r2SCAN meta-GGA predicts that interstitial O near the interface of amorphous HfO2 on amorphous In2O3 (3.1 Å into the amorphous HfO2 from interface 1, bonded to 3 Hf at charge 0, bonded to 3 Hf at charge -2) (remark: one site in one model; shallow levels aren't counted; includes a wider rearrangement of the stack; the defect moves or rebonds away from this site; its depth differs with its charge) has a stable charge state at the a-In₂O₃ VBM of 0.00 e and a q(E_F = E_CBM), a-In₂O₃ of -2 e.